Calculated properties

When Al3GaMn (Imma) (-0.75% biaxial strain in the (001) plane) is calculated with DFT-PBEsol, the longest Al–neighbour distance in the first coordination sphere is 3.090 angstrom and the (001) out-of-plane strain is 0.305 %.
When Ag2Al (Pmmn) (-1% biaxial strain in the (001) plane) is calculated with DFT-r2SCAN, the longest Al–neighbour distance in the first coordination sphere is 2.938 angstrom and the (001) out-of-plane strain is 0.998 %.
We ran DFT-PBEsol on Al6PdCo5 (Cmmm) (+1.5% uniaxial strain along [010]) and found that its longest Al–neighbour distance in the first coordination sphere is 2.981 angstrom and its mean strain normal to the load axis is -0.484 %.
We ran DFT-r2SCAN on SnAlPd2 (P21/c) (-2.4% uniaxial strain along [001]) and found that its longest Al–neighbour distance in the first coordination sphere is 3.042 angstrom and its mean strain normal to the load axis is 0.983 %.
When AlW5Ti6 (Immm) (+3% uniaxial strain along [100]) is calculated with DFT-r2SCAN, the longest Al–neighbour distance in the first coordination sphere is 3.224 angstrom and the mean strain normal to the load axis is -0.943 %.
We ran DFT-r2SCAN on Al7Co2Mn2 (C2/m) (-1% biaxial strain in the (001) plane) and found that its longest Al–neighbour distance in the first coordination sphere is 2.853 angstrom and its (001) out-of-plane strain is 0.575 %.
When Al6Ag6WMoTi2 (Fmmm) is calculated with DFT-PBEsol, the longest Al–neighbour distance in the first coordination sphere is 2.910 angstrom.
We ran DFT-r2SCAN on AlZr3O (Cmcm) and found that its longest Al–neighbour distance in the first coordination sphere is 2.928 angstrom.
We ran DFT-r2SCAN on Al6NbTi (Cmme) (at 2 GPa) and found that its longest Al–neighbour distance in the first coordination sphere is 2.868 angstrom and its ΔV/V_0 is -1.526 %.
When NbW2Pt2Al4 (C222) is calculated with DFT-r2SCAN, the longest Al–neighbour distance in the first coordination sphere is 2.844 angstrom.
When AlBiO3 (C2/m) (+2% biaxial strain in the (001) plane) is calculated with DFT-r2SCAN, the longest Al–neighbour distance in the first coordination sphere is 2.010 angstrom and the (001) out-of-plane strain is -1.776 %.
When C6H8Al2O4 (P-1) (at 4.5 GPa) is calculated with rVV10, the longest Al–neighbour distance in the first coordination sphere is 1.933 angstrom and the ΔV/V_0 is -14.04 %.